DFT results

According to HSE06-D3(BJ)//r²SCAN+rVV10, the etch step (*O)2SiF2 + Cl2(g) → (*O)SiClF2 + *OCl (Cl2 breaking the Si-O back bond; once the site has reacted with 1 HF) on amorphous SiO2 surface with a coverage of 4.1 OH/nm² (site: Si, initial bonds: F 1.57 Å, F 1.58 Å, O 1.60 Å, O 1.61 Å, bond broken: 1.60 Å, cell area: 1.45 nm²) (remark: one patch of a glass that a learned potential made; one site of one small amorphous model; the surface is metastable, as it has a lower form) has a calculated energy gap Eg of the thin slab with its surface states prior to the reaction of 7.42 eV, a highest occupied level of the slab relative to the vacuum level before reaction of -8.96 eV, a lowest unoccupied level of the slab relative to the vacuum level before reaction of -1.54 eV and a calculated bandgap of the thin slab with surface states in the adsorbed-product configuration of 5.58 eV.